Relaxed structures from a DFT study of O on Se's site in Zn4SeS3 (P-43m)

They can include metastable forms and reference structures, such as a clean host or a free molecule. Learned potentials proposed many of the starting structures, and made any amorphous part.

A periodic cell (OS18Se5Zn24), relaxed in r2SCAN:
48
Lattice="-5.4591 -5.4591 5.4591 -5.4591 5.4591 5.4591 -5.4591 0 -10.9182" pbc="T T T"
S -8.128 0.003 -8.236
Zn -6.906 1.452 -6.85
O -10.914 -5.448 -5.456
S -8.252 -2.793 -5.477
S -8.259 2.812 -5.467
Se -5.489 0.014 -5.441
Zn -9.718 -4.25 -4.269
Zn -6.897 -1.441 -4.077
Zn -9.516 1.415 -4.063
Zn -12.346 -1.401 -4.027
S -10.925 -2.801 -2.797
S -10.923 2.814 -2.811
S -8.198 -0.013 -2.738
S -2.663 0.001 -2.656
S -5.456 2.722 -2.723
Zn -6.888 -4.082 -1.452
Zn -12.32 1.455 -1.466
Zn -9.526 -1.453 -1.436
Zn -4.067 -1.392 -1.391
Zn -6.866 1.387 -1.389
Zn -9.535 4.078 -1.404
Se -10.918 0.007 -0.058
S -8.186 -2.762 -0.003
S -8.187 2.751 -0.002
Se -5.459 0.008 0.052
Zn -1.199 -1.177 1.192
Zn -9.491 -4.081 1.445
Zn -6.85 -1.451 1.433
Zn -12.308 -1.393 1.388
Zn -9.511 1.388 1.384
Zn -6.842 4.08 1.401
Zn -4.054 1.453 1.462
S -13.716 -0.002 2.649
S -8.178 -0.01 2.733
S -10.917 2.723 2.719
S -5.453 -2.803 2.793
S -5.454 2.809 2.801
Zn -4.033 -1.4 4.023
Zn -9.479 -1.439 4.074
Zn -6.859 1.414 4.06
Zn -6.656 -4.258 4.268
Se -10.889 0.017 5.435
S -8.124 -2.796 5.469
Se -5.458 -0.008 5.458
S -8.12 2.808 5.461
Zn -9.472 1.451 6.849
S -8.245 0.004 8.232
Zn -9.723 -1.176 9.719

A periodic cell (OS18Se5Zn24, charge +2), relaxed in r2SCAN:
48
Lattice="-5.4591 -5.4591 5.4591 -5.4591 5.4591 5.4591 -5.4591 0 -10.9182" pbc="T T T"
Zn -6.878 1.256 -6.775
S -8.176 -2.77 -5.573
Se -10.859 -0.009 -5.483
S -8.244 2.763 -5.536
Se -5.554 -0.039 -5.247
Zn -9.675 -4.268 -4.746
Zn -6.957 -1.518 -3.965
Zn -9.499 1.408 -4.039
Zn -4.005 1.339 -3.925
S -10.873 2.87 -2.858
S -8.223 -0.022 -2.709
S -5.469 2.71 -2.685
S -10.331 -3.337 -2.55
S -2.659 -0.044 -2.645
S -8.829 -4.863 -2.539
Zn -12.264 1.48 -1.586
Zn -4.082 -1.403 -1.385
Zn -6.898 1.366 -1.362
Zn -6.863 -3.95 -1.278
Zn -9.362 -1.426 -1.281
Zn -9.696 4.094 -1.276
Se -10.925 0.024 -0.1
Se -5.454 0.015 0.039
S -8.228 2.77 -0.037
S -8.151 -2.721 0.189
Zn -11.986 -1.747 1.05
Zn -9.514 1.397 1.397
Zn -4.068 1.452 1.436
Zn -6.87 4.055 1.386
Zn -6.793 -1.362 1.513
S -2.625 0.026 2.618
S -8.184 0.034 2.749
S -5.438 -2.779 2.803
S -10.937 2.683 2.757
S -5.464 2.785 2.757
Zn -3.985 -1.372 3.947
Zn -9.491 -1.397 4.038
Zn -6.856 1.436 4.059
Zn -4.273 4.222 4.14
Zn -6.674 -4.267 4.167
S -8.138 -2.818 5.418
Se -10.926 -0.013 5.432
S -8.128 2.8 5.454
Zn -7.216 -1.083 6.517
Zn -6.66 4.276 6.581
Zn -9.536 1.488 6.806
S -8.26 0.04 8.198
O -10.919 -0.035 10.782

A periodic cell (OS18Se5Zn24, charge -2), relaxed in r2SCAN with forces of up to 0.11 eV/Å left:
48
Lattice="-5.4591 -5.4591 5.4591 -5.4591 5.4591 5.4591 -5.4591 0 -10.9182" pbc="T T T"
Zn -6.032 -0.553 -9.675
S -8.133 -0.012 -8.22
Zn -9.464 -1.411 -6.873
Zn -6.972 1.486 -6.859
Se -5.563 -0.013 -5.487
S -8.318 2.832 -5.452
S -8.326 -2.847 -5.393
Zn -6.949 -1.474 -4.099
Zn -4.119 1.353 -4.1
Zn -9.597 1.442 -4.041
Zn -9.838 -4.354 -3.904
S -2.79 -0.022 -2.807
S -10.968 2.793 -2.763
S -5.479 -2.725 -2.728
S -8.21 0.009 -2.75
S -5.466 2.708 -2.731
S -10.954 -2.61 -2.613
Zn -4.004 -1.456 -1.398
Zn -6.872 1.374 -1.396
Zn -12.373 1.464 -1.423
Zn -9.551 4.05 -1.416
Zn -9.516 -1.343 -1.347
S -8.186 -2.744 0.02
Se -10.961 0.035 0.022
Se -5.459 -0.047 -0.021
S -8.214 2.697 0.008
Zn -12.365 -1.387 1.422
Zn -6.83 -1.439 1.436
Zn -4.019 1.339 1.395
Zn -9.539 1.379 1.435
Zn -6.87 4.023 1.411
S -5.436 -2.783 2.744
S -8.191 -0.038 2.738
S -5.472 2.642 2.661
S -13.552 -0.012 2.862
Zn -6.705 -4.31 4.058
Zn -9.465 -1.485 4.091
Zn -12.236 1.378 4.129
Zn -6.894 1.424 4.087
Zn -4.332 4.199 4.071
O -5.882 5.048 4.733
S -8.09 -2.845 5.431
Se -5.468 -0.025 5.449
Se -10.85 -0.062 5.504
S -8.135 2.772 5.454
Zn -9.43 1.455 6.801
Zn -6.885 -1.4 6.885
S -8.246 -0.002 8.214

A periodic cell (OS18Se5Zn24, charge -1, atomic moments summing to 0.5 μB), relaxed in r2SCAN with forces of up to 0.13 eV/Å left:
48
Lattice="-5.4591 -5.4591 5.4591 -5.4591 5.4591 5.4591 -5.4591 0 -10.9182" pbc="T T T"
Zn -6.909 1.441 -6.864
S -8.241 -2.774 -5.466
Se -5.482 0.011 -5.456
S -8.243 2.783 -5.468
Zn -9.748 -4.27 -4.281
Zn -6.895 -1.433 -4.085
Zn -9.524 1.422 -4.061
Zn -12.35 -1.397 -4.023
S -10.926 -2.779 -2.776
S -10.933 2.785 -2.785
S -8.201 -0.014 -2.733
S -2.692 0.002 -2.679
S -5.463 2.724 -2.722
Zn -6.884 -4.084 -1.43
Zn -9.544 -1.444 -1.424
Zn -4.055 -1.401 -1.392
Zn -12.333 1.447 -1.449
Zn -6.868 1.385 -1.39
Zn -9.535 4.067 -1.418
S -8.194 -2.751 0.002
Se -10.927 0.005 -0.028
Se -5.461 0.002 0.034
S -8.196 2.74 0
Zn -1.173 -1.161 1.174
Zn -9.502 -4.085 1.437
Zn -12.333 -1.401 1.397
Zn -6.845 -1.447 1.433
Zn -9.519 1.385 1.398
Zn -6.856 4.064 1.422
Zn -4.054 1.444 1.453
S -13.694 0.004 2.682
S -8.185 -0.016 2.739
S -2.692 -0.004 2.69
S -10.926 2.725 2.725
S -5.46 -2.78 2.783
S -5.455 2.781 2.786
Zn -4.037 -1.399 4.03
Zn -9.496 -1.433 4.09
Zn -6.867 1.423 4.068
Zn -6.646 -4.268 4.292
Zn -4.293 4.291 4.287
O -5.463 -5.448 5.458
S -8.147 -2.77 5.47
Se -10.907 0.01 5.462
Se -5.465 -0.005 5.46
S -8.142 2.788 5.472
Zn -9.48 1.447 6.865
S -8.237 0.002 8.228

A periodic cell (OS36Se11Zn48), relaxed in r2SCAN:
96
Lattice="5.4591 10.9182 5.4591 5.4591 5.4591 -10.9182 -5.4591 10.9182 -5.4591" pbc="T T T"
S 2.657 16.383 -13.718
Zn 1.388 14.977 -12.335
Zn 4.044 23.244 -12.332
S 2.797 8.121 -10.92
S 2.717 13.659 -10.922
Se -0.002 16.395 -10.927
S 2.718 19.097 -10.93
Zn 4.052 9.514 -9.521
Zn 1.385 12.327 -9.518
Zn -1.397 15.003 -9.517
Zn 4.052 14.992 -9.523
Zn 1.4 17.776 -9.507
Zn 4.063 20.427 -9.536
S 2.807 5.465 -8.264
S 5.461 8.117 -8.269
S 5.454 24.637 -8.269
S -0.011 8.215 -8.179
S 2.738 10.934 -8.191
S -0.006 13.668 -8.181
S 5.465 13.673 -8.184
S 2.73 16.389 -8.168
S 0.012 19.123 -8.178
S 5.467 19.113 -8.179
S 2.746 21.853 -8.206
Zn 4.051 6.877 -6.873
Zn 1.404 9.545 -6.856
Zn 6.844 9.473 -6.909
Zn -1.421 12.333 -6.873
Zn 6.87 14.999 -6.855
Zn 1.416 20.468 -6.856
Zn 4.069 23.286 -6.904
Zn 4.071 12.332 -6.849
Zn 1.393 15 -6.835
Zn 4.058 17.801 -6.832
Zn 6.892 20.409 -6.832
S 2.739 2.757 -5.471
S 2.738 8.208 -5.463
Se -0.011 10.937 -5.464
Se 5.5 10.925 -5.478
S -2.813 13.575 -5.462
S 8.263 13.729 -5.465
Se 5.442 21.848 -5.472
S 2.74 13.669 -5.449
Se -0.021 16.385 -5.416
Se 5.465 16.399 -5.445
S 2.713 19.128 -5.433
Zn -4.272 12.101 -4.273
Zn 9.724 15.184 -4.271
Zn 1.405 6.862 -4.068
Zn -1.416 9.521 -4.069
Zn 4.086 9.538 -4.062
Zn 1.412 12.32 -4.062
Zn 6.909 12.361 -4.089
Zn -1.453 14.927 -4.079
Zn 4.062 15.009 -4.04
Zn 1.371 17.821 -4.011
Zn 6.863 17.799 -4.039
Zn 4.018 20.478 -4.019
S -2.721 5.451 -2.725
S 2.73 5.471 -2.72
S 0.001 8.203 -2.742
S 2.75 10.931 -2.73
S -0.012 13.639 -2.742
S 5.489 13.67 -2.746
S 2.715 16.399 -2.711
S -0.007 19.187 -2.655
S 2.65 21.841 -2.659
Zn 1.394 4.052 -1.414
Zn -1.398 6.87 -1.403
Zn 4.071 6.87 -1.386
Zn 1.402 9.533 -1.403
Zn -1.435 12.309 -1.436
Zn 4.088 12.343 -1.408
Zn 1.384 14.971 -1.401
Zn 6.9 15.021 -1.441
Zn 4.02 17.83 -1.38
Zn 1.188 20.644 -1.195
Se 0.001 5.466 -0.001
S 2.739 8.212 0.009
Se 0 10.941 -0.003
Se 5.476 10.946 0.005
S 2.735 13.647 0.001
Se -0.003 16.389 -0.004
Se 5.45 16.384 -0.01
S 2.65 19.18 -0.003
Zn 1.405 6.872 1.404
Zn 4.068 9.543 1.411
Zn 1.432 12.313 1.434
Zn 6.878 12.348 1.403
Zn 4.079 14.938 1.424
Zn 1.411 17.777 1.411
S 2.724 5.452 2.721
S 2.797 10.937 2.795
S 5.452 13.58 2.796
Zn 4.264 12.11 4.265
O 5.454 10.917 5.454

A periodic cell (OS18Se5Zn24), relaxed in HSE06:
48
Lattice="-5.4591 -5.4591 5.4591 -5.4591 5.4591 5.4591 -5.4591 0 -10.9182" pbc="T T T"
S -8.126 0.009 -8.244
Zn -6.899 1.445 -6.847
S -8.259 -2.802 -5.477
S -8.261 2.806 -5.473
Se -5.483 0.013 -5.437
Zn -9.725 -4.261 -4.274
Zn -6.904 -1.442 -4.082
Zn -9.519 1.411 -4.063
Zn -12.348 -1.39 -4.023
S -10.926 -2.807 -2.804
S -10.93 2.811 -2.811
S -8.194 -0.01 -2.734
S -2.66 0 -2.654
S -5.458 2.729 -2.726
Zn -12.317 1.447 -1.461
Zn -6.882 -4.081 -1.445
Zn -9.528 -1.455 -1.442
Zn -4.064 -1.394 -1.39
Zn -6.859 1.388 -1.384
Zn -9.536 4.081 -1.41
Zn -15.18 -1.167 -1.192
Se -10.913 0.002 -0.054
S -8.19 -2.757 -0.003
S -8.19 2.755 -0.006
Se -5.461 -0.001 0.051
Zn -1.192 -1.166 1.192
Zn -9.491 -4.082 1.445
Zn -6.849 -1.458 1.437
Zn -12.315 -1.39 1.385
Zn -9.514 1.388 1.382
Zn -6.842 4.077 1.403
Zn -4.064 1.451 1.458
S -13.713 0.007 2.652
S -8.18 -0.014 2.729
S -10.92 2.729 2.717
S -5.447 -2.806 2.799
S -5.446 2.816 2.81
Zn -4.026 -1.391 4.022
Zn -9.473 -1.444 4.075
Zn -6.859 1.413 4.059
Zn -6.656 -4.257 4.268
Se -10.89 0.008 5.434
O -5.46 -5.444 5.454
S -8.118 -2.798 5.476
Se -5.46 -0.005 5.455
S -8.109 2.814 5.468
Zn -9.477 1.45 6.838
S -8.255 0.01 8.235

A periodic cell (OS18Se5Zn24, charge +2), relaxed in HSE06:
48
Lattice="-5.4591 -5.4591 5.4591 -5.4591 5.4591 5.4591 -5.4591 0 -10.9182" pbc="T T T"
Zn -6.881 1.26 -6.784
S -8.186 -2.772 -5.574
Se -10.85 -0.004 -5.485
S -8.247 2.767 -5.546
Se -5.55 -0.029 -5.253
Zn -9.685 -4.271 -4.753
Zn -6.955 -1.521 -3.976
Zn -9.491 1.411 -4.04
Zn -4.01 1.342 -3.925
S -10.879 2.864 -2.858
S -8.214 -0.023 -2.711
S -5.478 2.707 -2.686
S -2.666 -0.045 -2.641
S -8.836 -4.86 -2.533
S -10.326 -3.348 -2.549
Zn -12.27 1.477 -1.584
Zn -4.083 -1.41 -1.375
Zn -6.9 1.368 -1.352
Zn -6.863 -3.947 -1.275
Zn -9.369 -1.422 -1.29
Zn -9.695 4.09 -1.28
Se -10.92 0.032 -0.1
Se -5.456 0.013 0.048
S -8.234 2.772 -0.032
S -8.162 -2.719 0.184
Zn -11.993 -1.739 1.05
Zn -9.513 1.396 1.402
Zn -4.061 1.452 1.433
Zn -6.875 4.059 1.383
Zn -6.801 -1.372 1.518
S -2.624 0.02 2.615
S -5.463 2.785 2.75
S -5.437 -2.786 2.8
S -8.183 0.031 2.758
S -10.936 2.684 2.756
Zn -3.986 -1.376 3.94
Zn -9.5 -1.4 4.036
Zn -6.845 1.437 4.062
Zn -4.281 4.225 4.141
Zn -6.674 -4.266 4.168
S -8.136 -2.814 5.412
Se -10.921 -0.001 5.437
S -8.115 2.803 5.46
Zn -7.198 -1.09 6.527
Zn -6.648 4.284 6.581
Zn -9.521 1.486 6.81
S -8.258 0.027 8.204
O -10.922 -0.031 10.777

A periodic cell (OS18Se5Zn24, charge -2), relaxed in HSE06 with forces of up to 0.11 eV/Å left:
48
Lattice="-5.4591 -5.4591 5.4591 -5.4591 5.4591 5.4591 -5.4591 0 -10.9182" pbc="T T T"
Zn -6.03 -0.552 -9.684
S -8.132 -0.03 -8.228
Zn -9.465 -1.412 -6.875
Zn -6.992 1.478 -6.86
Se -5.556 0.004 -5.487
S -8.329 2.836 -5.452
S -8.324 -2.845 -5.401
Zn -6.947 -1.476 -4.104
Zn -4.111 1.363 -4.1
Zn -12.334 -1.399 -4.031
Zn -9.588 1.438 -4.034
Zn -9.82 -4.333 -3.899
S -2.787 -0.034 -2.811
S -10.981 2.787 -2.779
S -5.481 -2.724 -2.727
S -8.198 0.001 -2.743
S -5.474 2.713 -2.744
S -10.967 -2.622 -2.601
Zn -4 -1.459 -1.392
Zn -6.868 1.382 -1.396
Zn -12.366 1.465 -1.422
Zn -9.567 4.041 -1.424
Zn -6.786 -4.079 -1.332
Zn -9.524 -1.341 -1.35
S -8.19 -2.733 0.011
Se -10.955 0.049 0.032
Se -5.463 -0.044 -0.019
S -8.221 2.702 -0.002
Zn -12.373 -1.382 1.415
Zn -6.83 -1.449 1.439
Zn -4.014 1.334 1.394
Zn -9.528 1.385 1.441
Zn -6.866 4.011 1.407
S -8.193 -0.055 2.738
S -5.462 2.64 2.664
S -5.441 -2.792 2.76
S -13.561 -0.023 2.867
Zn -6.71 -4.32 4.069
Zn -9.472 -1.492 4.088
Zn -6.897 1.427 4.077
Zn -4.332 4.204 4.071
O -5.885 5.038 4.729
S -8.085 -2.838 5.436
Se -5.468 -0.007 5.446
Se -10.848 -0.048 5.507
S -8.124 2.774 5.465
Zn -9.427 1.462 6.814
S -8.236 -0.004 8.216

A periodic cell (OS18Se5Zn24, charge -1, net moment 1 μB), relaxed in HSE06 with forces of up to 0.12 eV/Å left:
48
Lattice="-5.4591 -5.4591 5.4591 -5.4591 5.4591 5.4591 -5.4591 0 -10.9182" pbc="T T T"
Zn -6.905 1.44 -6.862
S -8.24 -2.776 -5.464
Se -5.485 0.004 -5.459
S -8.242 2.781 -5.466
Zn -9.755 -4.272 -4.286
Zn -6.897 -1.428 -4.082
Zn -9.531 1.419 -4.066
Zn -12.353 -1.395 -4.021
S -10.924 -2.776 -2.775
S -10.931 2.788 -2.784
S -5.467 -2.734 -2.735
S -8.203 -0.006 -2.734
S -2.691 0.01 -2.678
S -5.463 2.724 -2.722
Zn -6.878 -4.089 -1.425
Zn -9.54 -1.439 -1.425
Zn -4.053 -1.397 -1.394
Zn -12.329 1.446 -1.446
Zn -6.861 1.381 -1.385
Zn -9.531 4.071 -1.419
S -8.194 -2.754 0.002
Se -10.93 -0.002 -0.031
Se -5.458 -0.006 0.037
O -0.003 0.001 -0.001
S -8.196 2.737 0
Zn -1.177 -1.159 1.175
Zn -9.509 -4.09 1.432
Zn -12.335 -1.397 1.399
Zn -6.849 -1.442 1.434
Zn -9.526 1.38 1.393
Zn -6.86 4.068 1.422
Zn -4.058 1.443 1.45
S -13.695 0.012 2.681
S -8.184 -0.008 2.74
S -2.692 0.002 2.69
S -5.462 -2.777 2.782
S -5.458 2.784 2.785
Zn -4.033 -1.398 4.029
Zn -9.494 -1.429 4.088
Zn -6.86 1.42 4.073
Zn -6.639 -4.271 4.297
S -8.148 -2.772 5.468
Se -10.903 0.002 5.464
Se -5.465 -0.015 5.46
S -8.143 2.787 5.47
Zn -9.485 1.445 6.863
S -8.237 0.008 8.228
Zn -9.749 -1.167 9.745

A periodic cell (OS18Se5Zn24, charge +2), relaxed in DD-RSH-CAM:
48
Lattice="-5.4591 -5.4591 5.4591 -5.4591 5.4591 5.4591 -5.4591 0 -10.9182" pbc="T T T"
Zn -6.883 1.274 -6.79
S -8.182 -2.771 -5.577
S -8.255 2.783 -5.553
Se -10.841 -0.014 -5.479
Se -5.559 -0.019 -5.25
Zn -9.694 -4.275 -4.769
Zn -6.958 -1.524 -3.977
Zn -9.486 1.416 -4.044
Zn -4.015 1.341 -3.916
S -10.875 2.879 -2.871
S -8.218 -0.023 -2.711
S -5.486 2.712 -2.677
S -10.323 -3.349 -2.566
S -2.664 -0.048 -2.635
S -8.844 -4.851 -2.546
Zn -12.266 1.487 -1.595
Zn -4.085 -1.417 -1.372
Zn -6.869 -3.957 -1.278
Zn -9.378 -1.423 -1.292
Zn -6.901 1.363 -1.348
Zn -9.697 4.1 -1.282
Se -10.928 0.039 -0.104
S -8.238 2.773 -0.037
Se -5.456 0.008 0.051
S -8.169 -2.722 0.187
Zn -12.012 -1.717 1.068
Zn -9.512 1.394 1.399
Zn -4.062 1.453 1.433
Zn -6.877 4.058 1.38
Zn -6.8 -1.379 1.524
S -2.613 0.02 2.605
S -5.439 -2.797 2.809
S -8.183 0.03 2.76
S -10.937 2.679 2.756
S -5.464 2.786 2.752
Zn -3.979 -1.374 3.933
Zn -9.494 -1.409 4.042
Zn -6.84 1.431 4.068
Zn -4.298 4.237 4.15
Zn -6.664 -4.285 4.179
S -8.124 -2.827 5.412
Se -10.917 -0.004 5.439
S -8.107 2.805 5.468
Zn -7.179 -1.11 6.548
Zn -6.632 4.303 6.562
Zn -9.516 1.483 6.812
S -8.258 0.019 8.213
O -10.92 -0.029 10.771

A periodic cell (OS18Se5Zn24), relaxed in DD-RSH-CAM:
48
Lattice="-5.4591 -5.4591 5.4591 -5.4591 5.4591 5.4591 -5.4591 0 -10.9182" pbc="T T T"
S -8.115 0 -8.243
Zn -6.905 1.456 -6.843
S -8.262 -2.806 -5.47
S -8.267 2.824 -5.471
Se -5.496 0.014 -5.438
Zn -9.745 -4.272 -4.295
Zn -6.906 -1.449 -4.077
Zn -9.523 1.415 -4.066
S -10.919 -2.81 -2.806
S -10.929 2.83 -2.817
S -8.2 -0.009 -2.738
S -5.458 2.722 -2.722
S -2.648 0.014 -2.64
Zn -6.889 -4.092 -1.455
Zn -12.317 1.458 -1.471
Zn -9.523 -1.464 -1.442
Zn -4.068 -1.385 -1.392
Zn -6.861 1.379 -1.382
Zn -9.533 4.086 -1.403
Se -10.92 0.003 -0.071
S -8.186 -2.769 -0.001
S -8.187 2.753 -0.001
Se -5.458 0.006 0.064
Zn -1.179 -1.151 1.172
Zn -9.49 -4.092 1.448
Zn -6.852 -1.462 1.439
Zn -12.307 -1.388 1.388
Zn -9.518 1.379 1.375
Zn -6.843 4.089 1.399
Zn -4.058 1.454 1.467
S -13.73 0.01 2.634
S -8.177 -0.007 2.733
S -10.915 2.722 2.72
S -5.459 -2.813 2.802
S -5.447 2.825 2.809
Zn -4.024 -1.397 4.015
Zn -9.469 -1.447 4.074
Zn -6.853 1.414 4.062
Zn -6.632 -4.272 4.29
Se -10.882 0.017 5.43
O -5.458 -5.448 5.456
S -8.115 -2.808 5.464
Se -5.458 -0.018 5.458
S -8.11 2.822 5.467
Zn -9.472 1.453 6.841
Zn -6.896 -1.397 6.897
S -8.258 0 8.242
Zn -9.739 -1.152 9.739

A periodic cell (OS18Se5Zn24, charge -1, net moment 1 μB), relaxed in DD-RSH-CAM with forces of up to 0.14 eV/Å left:
48
Lattice="-5.4591 -5.4591 5.4591 -5.4591 5.4591 5.4591 -5.4591 0 -10.9182" pbc="T T T"
S -8.142 -0.015 -8.228
Zn -6.901 1.439 -6.866
S -8.247 -2.781 -5.455
Se -5.484 0.008 -5.455
S -8.246 2.785 -5.48
Zn -9.765 -4.284 -4.3
Zn -6.898 -1.436 -4.083
Zn -9.532 1.427 -4.066
S -10.914 -2.783 -2.781
S -10.949 2.791 -2.787
S -5.461 -2.73 -2.728
S -8.203 -0.008 -2.736
S -2.686 0.022 -2.671
S -5.466 2.729 -2.724
Zn -6.883 -4.086 -1.429
Zn -9.54 -1.445 -1.428
Zn -4.045 -1.394 -1.388
Zn -12.337 1.441 -1.445
Zn -6.866 1.385 -1.387
Zn -9.536 4.071 -1.424
S -8.192 -2.747 0.004
Se -10.928 -0.001 -0.032
Se -5.462 0.001 0.035
S -8.194 2.747 0.002
Zn -1.166 -1.148 1.162
Zn -9.506 -4.086 1.433
Zn -12.343 -1.396 1.394
Zn -6.846 -1.444 1.438
Zn -9.525 1.385 1.391
Zn -6.853 4.073 1.428
Zn -4.05 1.436 1.452
S -13.703 0.02 2.675
S -8.187 -0.005 2.739
S -5.473 -2.789 2.786
S -5.441 2.787 2.787
Zn -4.037 -1.404 4.028
Zn -9.492 -1.433 4.088
Zn -6.855 1.424 4.072
Zn -6.627 -4.283 4.309
O -5.462 -5.455 5.458
S -8.145 -2.781 5.459
Se -10.905 0.011 5.458
Se -5.463 -0.012 5.464
S -8.138 2.786 5.484
Zn -6.894 -1.403 6.895
Zn -9.485 1.439 6.869
S -8.242 -0.011 8.233
Zn -9.76 -1.154 9.757

A periodic cell (OS18Se5Zn24, charge -2), relaxed in DD-RSH-CAM:
48
Lattice="-5.4591 -5.4591 5.4591 -5.4591 5.4591 5.4591 -5.4591 0 -10.9182" pbc="T T T"
Zn -6.064 -0.597 -9.716
S -8.127 -0.048 -8.232
Zn -9.462 -1.427 -6.875
Zn -6.989 1.478 -6.875
Se -5.574 -0.005 -5.494
S -8.326 2.839 -5.458
S -8.328 -2.851 -5.378
Zn -6.943 -1.477 -4.091
Zn -4.124 1.362 -4.111
Zn -12.34 -1.408 -4.032
Zn -9.596 1.441 -4.043
Zn -9.829 -4.335 -3.93
S -8.21 0.01 -2.752
S -2.789 -0.015 -2.812
S -10.987 2.789 -2.774
S -5.469 -2.724 -2.716
S -5.472 2.717 -2.74
S -10.952 -2.618 -2.61
Zn -3.991 -1.443 -1.386
Zn -6.867 1.378 -1.399
Zn -12.374 1.465 -1.418
Zn -9.569 4.054 -1.431
Zn -9.517 -1.336 -1.343
S -8.186 -2.735 0.019
Se -5.465 -0.042 -0.015
Se -10.961 0.051 0.026
S -8.219 2.704 -0.006
Zn -12.372 -1.377 1.413
Zn -6.834 -1.441 1.447
Zn -4.011 1.327 1.395
Zn -9.527 1.385 1.437
Zn -6.866 4.026 1.403
S -5.466 2.641 2.654
S -5.445 -2.796 2.757
S -8.187 -0.031 2.751
S -13.565 -0.004 2.856
Zn -6.699 -4.337 4.081
Zn -9.466 -1.487 4.088
Zn -12.239 1.379 4.134
Zn -6.881 1.437 4.097
Zn -4.348 4.201 4.083
O -5.898 5.022 4.723
S -8.084 -2.852 5.429
Se -5.461 -0.032 5.449
Se -10.831 -0.043 5.512
S -8.104 2.804 5.484
Zn -9.411 1.469 6.821
S -8.241 -0.017 8.226
